Computed values

* trigonal Pd<sub>6</sub>Ge<sub>2</sub>As (space group P31m), Pb<sub>Ge</sub> defect, 1 out of 12: r²SCAN ΔE<sub>sub</sub> 0.79 eV
* hexagonal NiVP (space group P-62m), Cu<sub>Ni</sub> defect, 1 out of 9: r²SCAN ΔE<sub>sub</sub> 1.14 eV
* W2Si (space group Fddd), Al substituting for Si, 1 in 12: PBEsol ΔE<sub>sub</sub> 1.02 eV
* ScSbSe3, Pb substituting for Sb in a sheet, 1 in 4: HSE06 (remark: doubtful: it includes the strain energy of another functional's geometry) ΔE<sub>sub</sub> 0.05 eV
* tetragonal Ag<sub>2</sub>BeSiTe<sub>4</sub> (space group I-4), Au<sub>Ag</sub> defect (site 1 of 2), 1 out of 16: SCAN+rVV10 (remark: doubtful: it includes the strain energy of another functional's geometry) ΔE<sub>sub</sub> 0.13 eV
* monoclinic Mo<sub>9</sub>WGe<sub>6</sub> (space group C2), Pb<sub>Mo</sub> defect (6-fold site), 1 out of 18: WC (remark: doubtful: it includes the strain energy of another functional's geometry) ΔE<sub>sub</sub> 4.37 eV
* trigonal MoCs<sub>2</sub>F<sub>6</sub> (space group P-3m1), Ba<sub>Cs</sub> defect, 1 out of 6: r²SCAN ΔE<sub>sub</sub> -2.39 eV
* monoclinic GaInCdO<sub>4</sub> (space group Cm), N<sub>O</sub> defect (next to 2 Cd, 1 Ga and 1 In), 1 out of 16: LDA (remark: doubtful: it includes the strain energy of another functional's geometry) ΔE<sub>sub</sub> 4.32 eV